DFT results

| formula | space group | method | remark | formation energy [eV per atom] |
|---|---|---|---|---|
| C5H5I3GaN | P21/c | PET-MAD-S 1.6+D3(BJ) (machine-learned potential) | - | -0.29 |
| PdPt6Sn4 | P3m1 | PET-OMat-S (machine-learned potential) | - | -0.37 |
| ReWMoTaSe$_8$ | Pmm2 | r²SCAN+D3(BJ) | - | -0.63 |
| V2RhNi | P4/mmm | SCAN+rVV10 | doubtful: it includes the strain energy of another functional's geometry | -0.29 |
| YInIr2O7 | Imma | BLYP | doubtful: it includes the strain energy of another functional's geometry | -1.80 |
| Ti4CoCu3 | Pmm2 | PET-OMat-S (machine-learned potential) | - | -0.13 |
| Pt$_2$Nb | Immm | r2SCAN | - | -0.77 |
| FeMnNbSc | P4$_2$/mmc | AM05 | - | -0.05 |
| CuAl2-type iron digermanide | - | SevenNet-l3i5 (machine-learned potential) | - | -0.09 |
| HgPb$_4$Te$_5$ | I4/mmm | TM | doubtful: it includes the strain energy of another functional's geometry | -0.28 |
| C$_4$H$_7$I$_2$NTe$_2$ | Cc | PBEsol | - | -0.06 |
| WZrS2Se2 | P3m1 | optB88-vdW | doubtful: it includes the strain energy of another functional's geometry | -1.04 |
| Zn$_3$CoMg$_2$ | R$\bar{3}$m | SCAN+rVV10 | doubtful: it includes the strain energy of another functional's geometry | -0.17 |
| CuIn3Sb3 | Fmm2 | vdW-DF-cx | doubtful: it includes the strain energy of another functional's geometry | 0.17 |
| Cu$_2$USi$_2$ | P4/nmm | HSE06 | doubtful: it includes the strain energy of another functional's geometry | -0.47 |
| VSr$_3$N$_3$ | Cmcm | PET-OMat-S (machine-learned potential) | - | -0.95 |